DFT results

Q: What does rev-vdW-DF2 give for a parallel WSi2N4 bilayer in the intermediate stacking midway from AbBcBbA BcCaCcB to AbBcBbA CaAbAaC (under a vertical pressure of 4 GPa, sites lettered from the bottom, anions in capitals) (remark: not checked against measurements)?
A: The energy (enthalpy) relative to AbBcBbA BcCaCcB stacking is 25.67 meV per unit cell and the vertical distance between the nearest atomic planes of adjacent layers is 2.796 Å.

Q: What does optB86b-vdW give for a parallel MoSi2N4 bilayer in the intermediate stacking midway from AbBcBbA BcCaCcB to AbBcBbA CaAbAaC (under a vertical pressure of 8 GPa, sites lettered from the bottom, anions in capitals) (remark: not checked against measurements)?
A: The energy (enthalpy) relative to AbBcBbA BcCaCcB stacking is 38.26 meV per unit cell and the vertical distance between the nearest atomic planes of adjacent layers is 2.642 Å.